DFT results

ReTeSe (space group P-1); r²SCAN+rVV10; computed band gap E<sub>g</sub> 0.82 eV